Simulation summary

r²SCAN+SOC run on HfAu4Ga [Cmmm] (remark: doubtful: it includes the strain energy of another functional's geometry) finished: formation energy = -0.39 eV/atom
hybrid DFT (HSE06) run on ordered Mo1.5W1.5Ir2Ni [Imm2] (remark: doubtful: it includes the strain energy of another functional's geometry) finished: formation energy = 0.02 eV/atom
hybrid DFT (HSE06) run on CsRb2I3Br6 [C2/m] finished: formation energy = -1.08 eV/atom
MS-PBEl run on BaPd4Ge4 [I4/m] (remark: doubtful: it includes the strain energy of another functional's geometry) finished: formation energy = -0.59 eV/atom
optB86b-vdW run on Ba2SrCl6 [Immm] (remark: doubtful: it includes the strain energy of another functional's geometry) finished: formation energy = -2.79 eV/atom
SCAN+rVV10 run on Sc2Se3 [P-3m1], two-dimensional (2D) nanosheet, number of layers: 1 finished: formation energy = -1.83 eV/atom
vdW-DF2 run on NiAu2Zn2 [C2/m] (remark: doubtful: it includes the strain energy of another functional's geometry) finished: formation energy = 0.03 eV/atom
DFT (r2SCAN) run on Cu2In2Se3S [C2] finished: formation energy = -0.58 eV/atom
BEEF-vdW run on LaRh2NiGa4 [R-3m] (remark: doubtful: it includes the strain energy of another functional's geometry) finished: formation energy = -0.60 eV/atom
DFT-PBEsol run on ordered Ag2Te1.5Se0.5S [Cm] finished: formation energy = 0.02 eV/atom
SG4 run on Ca2Zn4Al3Sn [C222] finished: formation energy = -0.29 eV/atom
DFT-PBEsol run on In6As5Sb [P-4m2] finished: formation energy = -0.16 eV/atom